Simulation summary

According to rev-vdW-DF2//r²SCAN+rVV10, the reaction O-[C4H12NSi]* + Hf(NO3)4 → O-Hf(NO3)3* + [C4H12NSi]NO3 at a full inhibitor layer of bis(dimethylamino)dimethylsilane (bound by SiMe2(NMe2)2 + H* → SiC4H12N* + C2H7N; 2.1 per nm²), less one molecule per cell, on amorphous SiO2 with 4.1 OH per nm² (1.45 nm² cell) (remark: not checked against measurements; one patch of a glass that a learned potential made; the reference layer relaxed to a lower form; the slab has a lower form) has a transition-state level, with the zero of energy at the separated reactants of 1.31 eV, an E_a from the adsorbed state of 1.96 eV, a reaction energy from the separated reactants to the adsorbed products of 0.12 eV and an energy of the separated products relative to the separated reactants of 0.98 eV.